* VRuLi2O6 [Pc, #7]: r²SCAN bulk modulus 130 GPa
* alpha-PtNa2O3: HSE06 theoretical band gap 3.21 eV